Computed values

Within r2SCAN meta-GGA, Zn2SnO4 (P4122) with In on 12.5% of the Zn sites (3.1×10²¹ cm⁻³) (periodic array of neutral dopants, site beside 4 O, at the undoped r2SCAN lattice, site symmetry 2, no spin-orbit coupling) (remark: the same calculation in HSE06 missed its lab check; another form is close in energy, and other methods may prefer it) is found to have an optical effective mass of electrons m*_opt of 0.586 m₀ and an unscreened plasma frequency of 2.70 eV. Within LAK on r²SCAN geometries, In:CdSe in the wurtzite (P6₃mc) phase at [In] = 1.1×10²¹ cm⁻³ (6.25% of the Cd sites) (periodically arranged neutral impurities, cell dimensions from r2SCAN+rVV10 for the undoped crystal, no spin-orbit interaction) (remark: the same calculation in HSE06 missed its lab check; the mass is rough, as the band is strongly mixed) is found to have an optical effective mass of electrons m*_opt of 0.505 m₀ and an unscreened plasma frequency of 1.73 eV.